Computed values

r²SCAN run on Pd12SnBi3(112) (P4/mmm, no. 123) finished: vacuum work function = 4.37 eV
r²SCAN run on Zr4CuGe(101) (P4/mcc, no. 124) finished: vacuum work function = 3.47 eV
r²SCAN run on Zr2Ta2C3(101) (C2/m, no. 12) finished: vacuum work function = 3.66 eV
r²SCAN run on Ga2Hf5N3(01-18) (R-3m, no. 166) finished: vacuum work function = 3.34 eV